Computed values

[DFT-PBEsol] tetragonal MnSi₂(101) [#139]: surface energy = 1.63 J/m2
[DD-RSH-CAM with spin-orbit coupling] BaInGe4N7 [P63mc]: calculated band gap = 3.22 eV
[DFT (r2SCAN)] rhombohedral Mg₂Ni₃Ga(112̄0) [#166], spin polarisation off: surface energy = 1.73 J/m2
[DFT (r2SCAN)] Zr3Ge4SbTe [Amm2], (001) surface (remark: on the first side of (001), next to Te and Zr): barrier to splitting gaseous H2 in r2SCAN = 1.92 eV, transition-state energy for splitting H2 in r2SCAN = 1.92 eV
[DFT (r2SCAN)] orthorhombic Mo₁₁TcGe₁₂Si₁₂ [#38]: magnetic moment = 0.00 μB/atom
[r²SCAN+U] Mn3Si2O(PO4)6 [R-3]: density = 2.90 g/cm³, energy above competing phases = -2 meV/atom
[DFT (r2SCAN)] orthorhombic ZrFe₄Si₂ [#58], elements: metals: energy of the cheapest swap of two unlike atoms = 1.75 eV
[r²SCAN+rVV10] BiNiSe [Pmn21]: largest atomic moment = 0.32 μB, magnetisation = 0.07 T, size of the spin polarisation at Fermi level = 11 %, lead of parallel spins over the best other order = 5 meV per magnetic atom